Computed values

PBE run on thenardite (sodium sulfate), (001) surface, 9.4 Å film finished: mean nearest-neighbour (NN) spacing = 1.745 angstrom, slab thickness between the outermost nuclei = 7.971 angstrom, shortest interatomic distance d_min = 1.497 angstrom